Calculated properties

shorted metal-ferroelectric-metal structure of Pca2_1 Hf0.5Zr0.5O2(001) with Ti-terminated TiN(111) as top and bottom electrodes, 8 cation planes thick, ordered alloy, rock-salt TiN strained to fit the film, abrupt single-domain model, polarization counted from cubic fluorite, with 1 O added for each outermost cation at its top interface, at the bottom electrode by PBEsol with a finer k-mesh on r2SCAN+rVV10 geometries (remark: the same calculation in r2SCAN+rVV10 missed its lab check; a band edge is near the Fermi level in r2SCAN+rVV10, so carriers may spill into the film; includes any change in the interface's bonding) -> change in electron barrier height on polarisation reversal (pointing away from the electrode minus towards it) 0.37 eV
(111)-oriented polar orthorhombic Hf0.5Zr0.5O2 (space group Pca2_1) between short-circuited (0001)-oriented ruthenium electrodes, 6 cation planes thick, ordered alloy, hcp Ru strained to fit the film, abrupt single-domain model, polarization counted from cubic fluorite, with 1/4 O removed for each outermost cation at its top interface, at the bottom electrode by RPBE on r2SCAN+rVV10 geometries (remark: the same calculation in r2SCAN+rVV10 missed its lab check; includes any change in the interface's bonding) -> change in electron barrier height on polarisation reversal (pointing away from the electrode minus towards it) -0.21 eV
(001)-oriented polar orthorhombic Hf0.5Zr0.5O2 (space group Pca2_1) between short-circuited (110)-oriented molybdenum electrodes, 8 cation planes thick, ordered alloy, bcc Mo strained to fit the film, abrupt single-domain model, polarization counted from cubic fluorite, with La in place of all the outermost cations and 1/2 O removed for each outermost cation at its top interface, at the bottom electrode by RPBE on r2SCAN+rVV10 geometries (remark: the same calculation in r2SCAN+rVV10 missed its lab check; includes any change in the interface's bonding) -> change in electron barrier height on polarisation reversal (pointing away from the electrode minus towards it) 0.13 eV
short-circuited SrRuO3/BaTiO3/SrRuO3 (001) capacitor with a tetragonal P4mm film and SrO-terminated electrodes, 17 cation planes thick, ending in TiO2, at -3% biaxial strain, cubic perovskite SrRuO3 strained to fit the film, abrupt single-domain model by r2SCAN+rVV10 (remark: this method missed its lab check; sensitive to spin; carriers spilled into the film in r2SCAN+rVV10, so barriers and fields reflect a pinned band edge, not the interface; includes any change in the interface's bonding) -> change in electron barrier height on polarisation reversal (pointing away from the electrode minus towards it) 1.47 eV, ferroelectric modulation of the electron barrier height after scaling to a thick film (polarisation away from minus towards the electrode) 1.89 eV, λ_eff of the electrode/film interface 0.160 Å
tetragonal P4mm PbTiO3(001) ferroelectric capacitor with Pt(001) electrodes under short-circuit boundary conditions, 9 cation planes thick, ending in TiO2, fcc Pt strained to fit the film, abrupt single-domain model by PBEsol with a finer k-mesh on r2SCAN+rVV10 geometries (remark: the same calculation in r2SCAN+rVV10 missed its lab check; the film is so thin that its interfaces distort its middle; a band edge is near the Fermi level in r2SCAN+rVV10, so carriers may spill into the film; includes any change in the interface's bonding) -> change in electron barrier height on polarisation reversal (pointing away from the electrode minus towards it) 0.61 eV